| formula | symmetry | case | method | remark | result |
|---|---|---|---|---|---|
| monoclinic zirconium dioxide | - | Cl(O)-La(Zr) associate, charge -1, spin 1/2, on the O site with 3 Zr at a mean 2.09 Å, about C1 symmetry, nucleus: Zr with 7 O at 2.05 to 2.28 Å, 5.57 Å from the atom with the most spin | HSE06 hybrid DFT | - | Voronoi spin population of the atom 0.004 electrons; site-projected net spin of s character (PAW sphere) 0.001 electrons; integrated d spin density inside the atomic PAW sphere 0.003 electrons |
| monoclinic hafnia | - | Mg(Hf)-H(i) associate, spin state with total moment 1 μB for defect charge 0 and 0 μB for defect charge -1 | HSE06 hybrid DFT | one charge is never the lowest (negative U); from an extrapolated curve; such barriers missed their lab check, and real ones can be far lower | Marcus activation energy for electron capture by the defect in charge state 0 2.12 eV |
| amorphous InGaO_x (In/Ga = 1/2) | - | Ga atom (bonded to 4 O; 2.38 Å from the defect) at interstitial H (charge -1; as a hydroxyl; nearest metals Ga at 2.4 Å, Ga at 2.5 Å, Ga at 2.8 Å, In at 2.9 Å and In at 3.2 Å) | HSE06 on r2SCAN geometries | such values missed their lab check; a learned potential made the glass; metals trap two of the electrons, and in HSE06 such forms are almost never as stable as charge +1; includes a lasting rearrangement of the glass | nuclear quadrupole coupling constant C_Q of ⁷¹Ga 14.5 MHz |
| Ba-substituted polar orthorhombic Hf0.5Zr0.5O2 with Ba on 6.25% of cation sites and 3.12% of the O sites vacant to compensate it | - | polar-phase (111) in-plane lattice, ε_∥ = -2%, this phase in its lowest-energy epitaxial orientation, single quasirandom Hf15Zr15Ba2O62 supercell | r2SCAN+rVV10 | not checked against measurements | shortest axis of the pseudocubic unit cell 4.997 Å; median of the three pseudocubic lattice parameters 5.084 Å; longest edge of the pseudocubic cell 5.257 Å |
| zinc-blende CdTe | F-43m | Mo on Cd's site, net spin 3 μB at charge +1 and 4 μB at charge 0 | HISS | such values missed their lab check | luminescence band width at 0 K for capture of an electron by the defect with charge +1 0.13 eV; emission FWHM at 0 K for hole capture in charge state 0 0.14 eV |
| c-boron nitride | - | point defect C(N), spin state with total moment 0 μB for defect charge +1 and 1 μB for defect charge 0 | HISS | such values missed their lab check | reorganization energy in charge state +1, from the optimized geometry of charge state 0 0.92 eV; HR factor, q = +1, starting at the q = 0 geometry 10; effective phonon energy ħΩ in charge state +1, along the +1/0 configuration coordinate 85 meV; reorganization energy in charge state 0, from the optimized geometry of charge state +1 1.24 eV; HR factor, q = 0, starting at the q = +1 geometry 12; effective phonon energy ħΩ in charge state 0, along the +1/0 configuration coordinate 100 meV |
| H2* dissociation to 2 H* on Ru(0001) + 1.9 Me-amd/nm² | - | 1.59 nm² cell, Me-amd: N,N'-dimethylacetamidinate | r2SCAN+rVV10//rev-vdW-DF2 | the same calculation in rev-vdW-DF2 missed its lab check on clean surfaces' barriers; the clean surface's cell may differ in width | E_TS(covered) − E_TS(clean), both relative to the gas phase 0.20 eV |
| 4H-silicon carbide | P63mc, No. 186 | Mg(Si)-C(i) associate, at the k site of the Si sublattice, magnetization 1 μB (charge state +1) and 0 μB (charge state 0), metastable geometry in charge state +1 | DD-r2SCAN | - | ε(+1/0) − E_v 0.38 eV; E_c − ε(+1/0) 3.12 eV |
| gaseous Ni(NMe2)2 | - | name: bis(dimethylamido)nickel | G0W0@ωB97X-D3(BJ)//ωB97X-D3(BJ) | not checked against measurements; a ground state's spin is unsure | negative of the energy of occupied level 19 relative to vacuum, counted from the highest, degenerate levels grouped 14.8 eV; negative of the energy of occupied level 20 relative to vacuum, counted from the highest, degenerate levels grouped 14.8 eV; negative of the energy of occupied level 21 relative to vacuum, counted from the highest, degenerate levels grouped 15.0 eV; negative of the energy of occupied level 22 relative to vacuum, counted from the highest, degenerate levels grouped 15.1 eV; negative of the energy of occupied level 23 relative to vacuum, counted from the highest, degenerate levels grouped 15.2 eV; negative of the energy of occupied level 24 relative to vacuum, counted from the highest, degenerate levels grouped 15.5 eV |
| an extra P atom in amorphous Ta50N32O18 | - | relaxed from the largest voids, mean over sites | RPBE on r2SCAN geometries | the same calculation in r2SCAN missed its lab check; a learned potential made the glass; a lower path may be missing; the glass settled further at some sites; single hops understate the barrier to diffusion | lowest single-hop migration barrier 1.62 eV; saddle-point solution energy of the lowest-barrier hop vs. bulk P 1.08 eV |
| adsorbate-free Mo(110) | - | band of the bend of CH bonded to two C and two Mo (mixed with the C-C stretch of CH bonded to two C and Mo; the highest in wavenumber of 7 such; one mode per cell) at the reacting site before the step C5H5* + H* → CpH (earlier: CpH dissociates at a bond to H), supercell cross-section 1.1 nm² | GGA-PBEsol | not checked against measurements | infrared intensity per cell for polarization perpendicular to the surface 0.0 km/mol |
| amorphous InGaZnO4 | - | reaction Zn-O + H2 → Zn-H + H-O of one molecule with one Zn-O bond, at one 1.99 Å bond picked for a low product, with the attacked Zn bonded to 4 O, and the leaving O to 1 Ga, 1 Zn and 1 In at angles of 100° and 116° to the bond | rev-vdW-DF2 on r2SCAN+rVV10 geometries | the same calculation in r2SCAN+rVV10 missed its lab check on reaction energies; a learned potential made the glass; other bonds change too; the search is unsure in glasses with a metal; reducing the cations instead may be far more favourable; includes a lasting rearrangement of the glass | energy change on reaction, starting from the free gas and the gas-free glass (negative when favoured) -0.25 eV |